We ran GGA-PBE on ZrCo₂B₂ [I4/mmm] and found that its net moment is 0.00 μB/atom.
We ran GGA-PBE on Mg₃Sn [I4/mmm] and found that its net moment is 0.00 μB/atom.
We ran r2SCAN+rVV10 on Cs2AgAlI6 [Fm-3m] and found that its net moment is 0.00 μB/atom.
We ran r²SCAN on Zr₃CoIr₂Sn₃ [P6̄2m] and found that its net moment is 0.00 μB/atom.
We ran HSE on Hf₇O₁₀F₈ [Pc] and found that its net moment is 0.00 μB/atom.
We ran r²SCAN on LiTlMg₂Te₃ [P3m1] and found that its net moment is 0.00 μB/atom.
We ran r²SCAN on YbPdCd [P6̄2m] and found that its net moment is 0.00 μB/atom.
We ran PBE0 on CsMoO₂(AsO₄) [Fddd] and found that its net moment is 0.00 μB/atom.
We ran r2SCAN+D4 on ScTi₂S₄Cl₃ [P3̄] and found that its net moment is 0.00 μB/atom.
We ran r2SCAN+D4 on As2O3Te2Cl8 [I-4] and found that its net moment is 0.00 μB/atom.
We ran r²SCAN on YPaOs2Ge4 [Immm] (remark: the magnetic order is undecided) and found that its net moment is 0.00 μB/atom.
When CsGaI3 [P-3m1] is calculated with r2SCAN+rVV10, the net moment is 0.00 μB/atom.